Simulation summary

crystal & space group & system & method & result \\
\hline
L21 Fe$_{2}$GaV & - & biaxial ε$_{∥}$ = -1.5%, (001) plane & WC & DOS near E$_{F}$ (about ±0.2 eV) 0.164 states/eV per atom; ⟨v$_{F}$⟩ 2.101 10⁵ m/s \\
YAg$_{2}$Zn$_{2}$ & I4/mmm & biaxial ε$_{∥}$ = +2.4%, (110) plane & WC & DOS near E$_{F}$ (about ±0.2 eV) 0.536 states/eV per atom; elastic strain energy 11.69 meV atom⁻¹; average in-plane stress (tensile positive) 4.051 GPa \\
Sc2PdAg & P4/mmm & - & DFT-r2SCAN & DOS near E$_{F}$ (about ±0.2 eV) 0.753 states/eV per atom; ⟨v$_{F}$⟩ 5.076 10⁵ m/s; Drude ħω_p (rms average over x, y and z) 6.102 eV; Drude plasma frequency for light polarized in the basal plane 6.140 eV; bare c-axis plasma frequency ω$_{p}$,c 6.025 eV; direction-averaged ρλ 8.089 10⁻¹⁶ Ω m² \\
Hf$_{3}$VN$_{4}$ & P$\bar{6}$m2 & - & DFT-r2SCAN & DOS near E$_{F}$ (about ±0.2 eV) 0.497 states/eV per atom \\
NiAu$_{2}$CuSn$_{2}$ & Immm & [001] axis strained uniaxially by +1.5% & vdW-DF2 & DOS near E$_{F}$ (about ±0.2 eV) 0.550 states/eV per atom \\
HfTi3Mo2Pt2 & I4mm & +2.4% biaxial strain in the (110) plane, other dimensions held & DFT-r2SCAN & DOS near E$_{F}$ (about ±0.2 eV) 0.639 states/eV per atom; elastic strain energy 23.13 meV atom⁻¹; average in-plane stress (tensile positive) 9.055 GPa \\
TiCuGe & P$\bar{6}$2m & - & HSE12+SOC & DOS near E$_{F}$ (about ±0.2 eV) 0.470 states/eV per atom \\
Ba$_{2}$AuIn$_{3}$ & Cm & - & DFT-PBEsol & DOS near E$_{F}$ (about ±0.2 eV) 0.731 states/eV per atom; Drude ħω_p (rms average over x, y and z) 2.952 eV; direction-averaged ρλ 21.22 10⁻¹⁶ Ω m² \\
beta-NiAl & - & - & vdW-DF3-opt2 & DOS near E$_{F}$ (about ±0.2 eV) 0.407 states/eV per atom; ⟨v$_{F}$⟩ 7.176 10⁵ m/s \\
InHgBi2As2 & Pm & - & AM05 & DOS near E$_{F}$ (about ±0.2 eV) 0.421 states/eV per atom \\
Co$_{2}$Si & Fm$\bar{3}$m & biaxial ε$_{∥}$ = +1%, (001) plane & OFR2 & DOS near E$_{F}$ (about ±0.2 eV) 1.391 states/eV per atom; ⟨v$_{F}$⟩ 3.053 10⁵ m/s; spin polarization ratio near the Fermi energy -32.34 %; largest local magnetic moment (spin contribution) 0.208 Bohr magnetons; elastic strain energy 1.929 meV atom⁻¹; average in-plane stress (tensile positive) 3.041 GPa \\
TiN & P63/mmc & started as P63/mmc & HSEsol & DOS near E$_{F}$ (about ±0.2 eV) 0.389 states/eV per atom; ⟨v$_{F}$⟩ 6.055 10⁵ m/s \\